Simulation summary

RbTi5Se8 in C2/m / HISS / density of states within about 0.4 eV of the Fermi energy 0.291 states/eV per atom